Calculated properties

r2SCAN+rVV10 shifted to the HSE06 gap predicts that AsBrSe (P2_1/m) has an index of refraction at 589 nm for light polarized 30° from the c-axis of 3.37, a RI at 589 nm (vibration direction 29° from a) of 3.92 and a refractive index for 589 nm light polarised parallel to the b-axis of 4.34. r2SCAN+rVV10 shifted to the HSE06 gap gives FrCmSe2 (R-3m) an ordinary-ray index of refraction at a wavelength of 589 nm of 2.59 and a refractive index at 589 nm for light polarized along c of 2.45. r2SCAN shifted to the HSE06 gap gives F6KPb2Rb (Amm2) a RI at 589 nm (along a) of 1.67, a refractive index for 589 nm light polarised parallel to the b-axis of 1.66 and a refractive index at 589 nm for light polarized along c of 1.65. r2SCAN shifted to the HSE06 gap predicts that BaMnS6Si2 (C2/c) has an index of refraction at 589 nm for light polarized 9° from the c-axis of 2.36, a RI at 589 nm (almost normal to the bc plane) of 2.41 and a refractive index for 589 nm light polarised parallel to the b-axis of 2.43. r2SCAN+rVV10 shifted to the HSE06 gap gives AgCuIn2Te2Se2 (C2) a refractive index for 589 nm light polarised parallel to the b-axis of 3.44, a RI at 589 nm (along a) of 3.45 and a refractive index at 589 nm normal to the ab plane of 3.56. r2SCAN+U shifted to the HSE06 gap predicts that Ag2Cl6MgMn (R3) has an ordinary-ray index of refraction at a wavelength of 589 nm of 1.90 and a refractive index at 589 nm for light polarized along c of 1.86. r2SCAN+rVV10 shifted to the HSE06 gap gives AgGdSSe2Sr (Cmcm) a RI at 589 nm (along a) of 2.81, a refractive index for 589 nm light polarised parallel to the b-axis of 2.77 and a refractive index at 589 nm for light polarized along c of 2.74. r2SCAN+rVV10 shifted to the HSE06 gap gives Cl5KZn2 (P2_1/m) a RI at 589 nm (vibration direction 41° from a) of 1.63, a refractive index for 589 nm light polarised parallel to the b-axis of 1.64 and an index of refraction at 589 nm for light polarized 38° from the c-axis of 1.67.